## Mn2B [No. 140], substitutional Fe on the Mn site, 1 in every 16 substituted
DFT (PBEsol) results
lattice parameter along the a axis: 5.011 Å
lattice constant c: 4.059 Å
average distance from the dopant site to its 15 nearest neighbors: 2.441 Å
per-atom volume change ΔV/V0: -0.055 %

## Al2Ga2Rh3 [No. 166], (0001) surface plane, slab thickness = 20.2 Å
hybrid DFT (HSE06) results
DOS within ~0.2 eV of EF: 0.390 states/eV per atom

## Fe3MoHf2 [No. 166], neutral Fe on the Hf site, 24 atoms per supercell
DFT (r2SCAN) results
remark: not the ground state
mean outward NN displacement Δr around the defect: -0.028 Å
maximum change in position of a host atom: 0.096 Å

## Sn4Sb3Te [No. 65]
DFT (LDA) results
DOS within ~0.4 eV of EF: 0.458 states/eV per atom

## Hf5S3Se5Te2 [No. 156]
rVV10 results
DOS within ~0.4 eV of EF: 0.250 states/eV per atom

## Na2CsF3 [No. 71], (010) surface plane, slab thickness = 6.9 Å
SevenNet-l3i5 (machine-learned potential) results
surface energy γ: 0.28 J/m2

## V [No. 227], (001) surface plane, slab thickness = 8.0 Å
AM05 results
DOS within ~0.2 eV of EF: 1.194 states/eV per atom

## AlAg2AsS4 [No. 1], substitutional P on the As site, 1 in every 4 substituted
DFT (LDA) results
remark: doubtful: it includes the strain energy of another functional's geometry
substitution energy: 0.20 eV

## ordered Ta0.5Nb0.5Se4 [No. 89]
DFT (r2SCAN) results
lattice parameter along the a axis: 5.961 Å
lattice constant c: 6.447 Å

## AuCuIn [I4/mmm], (001) surface, 13.6 Å film
DFT (PBEsol) results
E_vac − EF: 4.35 eV

## NiZr4C3 [No. 194], substitutional P on the C site (site 1 of 2), 1 in every 18 substituted
DFT (r2SCAN) results
lattice parameter along the a axis: 3.365 Å
lattice constant c: 23.53 Å
average distance from the dopant site to its 6 nearest neighbors: 2.490 Å
per-atom volume change ΔV/V0: 1.595 %

## ScIn2AlN4 [Pm]
DFT (PBEsol) results
atomic volume: 13.8 Å3/atom